Simulation summary

When a Br dopant on an O site in beta-Ga2O3 (3-coordinated O site shared by two Ga octahedra, 1×10²⁰ defects per cm³ with charge +1, phonon scattering by electrons and holes omitted, b axis shortest and a axis longest) is calculated with PBEsol (partly with r2SCAN force constants) + T-matrix and Boltzmann transport (remark: the same calculation in r2SCAN missed its lab check on dopants that give free carriers; the defect's scattering is probably a little low), the lattice thermal conductivity at 300 K (along a) is 10.7 W/(m K), the lattice thermal conductivity at 300 K (along b) is 16.7 W/(m K) and the lattice thermal conductivity at 300 K (perpendicular to a and b) is 14.0 W/(m K).

We ran HSE06 (partly with r2SCAN force constants) + T-matrix and Boltzmann transport on the Ta interstitial in zinc blende BP (q = +1, without phonon-carrier scattering) (remark: the same calculation in r2SCAN missed its lab check on dopants that give free carriers; rough, as it's largely extrapolated to long waves; from a small supercell, whose images affect the defect strongly) and found that its lattice thermal conductivity at 300 K (1e21 defects/cm³) is 20.8 W/(m K).

We ran r2SCAN + T-matrix and Boltzmann transport on Rh on Ge's site in zinc-blende GeSi (F-43m) (ordered model, neutral, 1 unpaired electron, 1e20 defects/cm³) (remark: this method missed its lab check; leaves out scattering by the defect's spin or reorientation; rough, as its electronic state depends on the k-points; the real, disordered material conducts heat much less well) and found that its lattice thermal conductivity at 300 K (free paths limited by boundaries to 20 nm) is 7.55 W/(m K), its lattice thermal conductivity at 300 K (free paths limited by boundaries to 100 nm) is 14.6 W/(m K) and its lattice thermal conductivity at 300 K (free paths limited by boundaries to 1000 nm) is 21.6 W/(m K).

When the Ni interstitial in bixbyite In2O3 (q = +2, S = 2/2, without phonon–carrier scattering, n_def = 1×10²⁰ cm⁻³) is calculated with HSE06 (partly with r2SCAN force constants) + T-matrix and Boltzmann transport (remark: the same calculation in r2SCAN missed its lab check on dopants that give free carriers; the defect's scattering is probably a little low; leaves out scattering by the defect's spin or reorientation), the lattice thermal conductivity at 300 K (with only the defect's force-constant change, as if it had no mass) is 11.1 W/(m K).